## amorphous Si3N4 (4.3 NH2 and 4.3 NH per nm²) relative to amorphous SiO2 (4.1 OH per nm²), initial uptake of tricarbonyl(trimethylenemethane)ruthenium after the inhibitor trimethoxy(propyl)silane (100 Pa; a layer with a one-molecule gap in each cell wherever it stays), precursor pressure at the surface 10 Pa
transition-state theory on ωB97M-V//r2SCAN+rVV10 (no better than guessing on published processes) results
remark: r2SCAN+rVV10 missed its lab check on sticking probabilities; first steps on ideal surfaces, not a film's selectivity; one patch of a glass that a learned potential made; the limits are for a further step that takes 1 s or no time; the reference surface relaxed to a lower form; the slab has a lower form; this approach missed its lab check on selectivity
lower-bound log₁₀ uptake-rate ratio, Si3N4/SiO2, at 150 °C: -6.0
lower-bound log₁₀ uptake-rate ratio, Si3N4/SiO2, at 250 °C: -5.3
lower-bound log₁₀ uptake-rate ratio, Si3N4/SiO2, at 350 °C: -5.0
upper bound of the log10 uptake-rate ratio of Si3N4 to SiO2 at 150 °C: -4.7
upper bound of the log10 uptake-rate ratio of Si3N4 to SiO2 at 250 °C: -2.6
upper bound of the log10 uptake-rate ratio of Si3N4 to SiO2 at 350 °C: 0.0